{"formula": "Sr2Pt2Al3(001) slab", "sg": "C2/m", "case": "12.9 Å thin film", "xc": "HSE", "work function φ [eV]": 3.23}
{"formula": "In6NSb2PAs2", "sg": "Cm", "xc": "r²SCAN", "mean P–neighbor distance (4 nearest neighbors) [angstrom]": 2.593, "mean Sb–neighbor distance (4 nearest neighbors) [angstrom]": 2.811}
{"formula": "BeZnTe2", "sg": "P3m1", "xc": "PBEsol+D3(BJ)", "remark": "doubtful: it includes the strain energy of another functional's geometry", "formation enthalpy [eV/atom]": -0.26}
{"formula": "Ca2NbNi3As4", "sg": "C222", "case": "scandium substitutional on calcium, 1 out of 6", "xc": "WC", "electronic density of states near the Fermi level (within about 0.4 eV) [states/eV per atom]": 0.512}
{"formula": "Ir4Ni5(110) slab", "sg": "I4/mmm", "case": "16.5 Å thin film", "xc": "HSE", "work function φ [eV]": 5.22}
{"formula": "Mg3Y3CuZn2(10-10) slab", "sg": "P-62m", "case": "19.2 Å thin film", "xc": "r²SCAN", "electronic density of states near the Fermi level (within about 0.2 eV) [states/eV per atom]": 0.905}
{"formula": "MoRu6Al5(001) slab", "sg": "Immm", "case": "19.0 Å thin film", "xc": "vdW-DF3-opt2", "remark": "doubtful: it includes the strain energy of another functional's geometry", "surface energy per unit area [J/m2]": 2.53}
{"formula": "Ba2Cu3AuP8", "sg": "C2", "xc": "PBEsol+U", "remark": "doubtful: it includes the strain energy of another functional's geometry", "mixing energy relative to BaAu2P4 and BaCu2P4 in the Fddd structure [meV/atom]": -0.368}
{"formula": "Ca2Pd3Au", "sg": "R-3m", "case": "neutral Ca-on-Au antisite, 24-atom cell, from the pure elements", "xc": "LDA", "remark": "doubtful: it includes the strain energy of another functional's geometry", "energy of formation [eV]": 0.75}
{"formula": "La5GeSe4", "sg": "I4/m", "xc": "r²SCAN", "unit cell dimension a [angstrom]": 9.733, "c [angstrom]": 6.139}
{"formula": "AgAu3In4Sn4", "sg": "P-43m", "xc": "MACE-MPA-0 (machine-learned potential)", "formation enthalpy [eV/atom]": -0.15}
{"formula": "CuHgInTe3(010) slab", "sg": "Cm", "case": "8.9 Å thin film", "xc": "GGA-PBEsol", "VBM depth below vacuum [eV]": 4.70}
{"formula": "ZrNb2Fe9", "sg": "R-3m", "case": "neutral iron-on-niobium antisite defect, 36-atom simulation cell", "xc": "HSE", "net magnetic moment of the simulation cell (spin only) [μ_B]": 62.01, "largest local magnetic moment (spin contribution) [μ_B]": 3.242}
{"formula": "LiPd2", "sg": "Fd-3m", "case": "gold substitutional on lithium, 1 out of 8", "xc": "MS-PBEl", "remark": "doubtful: it includes the strain energy of another functional's geometry", "ΔE_sub [eV]": 1.11}
{"formula": "BaSrCu", "sg": "P1", "case": "zinc substitutional on copper (site 2 of 2), 1 out of 12", "xc": "GGA-PBEsol", "remark": "doubtful", "net magnetic moment of the simulation cell (spin only) [μ_B]": 0.925}
{"formula": "YHfP2", "sg": "R-3m", "xc": "HSE", "electronic density of states near the Fermi level (within about 0.2 eV) [states/eV per atom]": 0.297, "mean magnitude of the group velocity on the Fermi surface [10⁵ m/s]": 8.032}
{"formula": "ScPtSn", "sg": "P-62m", "xc": "GGA-PBEsol", "electronic density of states near the Fermi level (within about 0.4 eV) [states/eV per atom]": 0.337}
{"formula": "Ba2In2O5", "sg": "C2/c", "case": "neutral missing indium atom, 36-atom simulation cell", "xc": "r²SCAN+D3(BJ)", "net magnetic moment of the simulation cell (spin only) [μ_B]": 3, "largest local magnetic moment (spin contribution) [μ_B]": 0.744}
{"formula": "Cr9Ru4", "sg": "R-3m", "xc": "GGA-PBEsol", "electronic density of states near the Fermi level (within about 0.4 eV) [states/eV per atom]": 1.072}
{"formula": "Sc2HfGa", "sg": "P4/mmm", "xc": "GGA-PBEsol", "volume [Å³/atom]": 20.3}
{"formula": "Al6P3AsSb2", "sg": "P3m1", "case": "neutral antimony-on-arsenic antisite defect, 48-atom simulation cell", "xc": "HSE", "mean outward NN displacement Δr around the defect [angstrom]": 0.126, "max. displacement of host atoms [angstrom]": 0.138}
{"formula": "orthorhombic BaVS3", "xc": "PBEsol+DMFT", "theoretical band gap [eV]": 0.00}
{"formula": "Ga3Bi2SbSe6Te3", "sg": "P31m", "xc": "r²SCAN+D3(BJ)", "D_calc [g/cm^3]": 6.672, "mean nearest-neighbour distance [angstrom]": 2.731, "unit cell dimension a [angstrom]": 6.847, "c [angstrom]": 9.841, "mean Sb–neighbor distance (6 nearest neighbors) [angstrom]": 3.014, "mean Bi–neighbor distance (6 nearest neighbors) [angstrom]": 3.006}
{"formula": "Zr5Cu2Al(100) slab", "sg": "I4/mmm", "case": "6.4 Å thin film", "xc": "HSE", "remark": "doubtful: it includes the strain energy of another functional's geometry", "surface energy per unit area [J/m2]": 1.70}